r2SCAN with HSE06 band edges gives a silicon atom occupying a gallium lattice site in α-quartz-type GaAsO4 (P3_121, trigonal) (growth conditions giving the lowest defect formation energy) a charge-state +1 formation energy (E_F at the VB maximum) of -2.77 eV and a charge-state -1 formation energy (E_F at the VB maximum) of 6.43 eV.

r2SCAN+rVV10 with HSE06 band edges predicts that interstitial In in wurtzite InSb (P63mc) (in the growth that favours it most) (remark: further charges may be stable) has a charge-state +1 formation energy (E_F at the VB maximum) of 0.69 eV and a charge-state 0 formation energy (E_F at the VB maximum) of 1.05 eV.